{"formula": "LaN3W", "sg": "Cmcm", "xc": "DFT-PBEsol", "bulk modulus [GPa]": 138}
{"formula": "AlPdRhZn", "sg": "P4mm", "xc": "PET-MAD-S 1.6 (machine-learned potential)", "bulk modulus [GPa]": 154}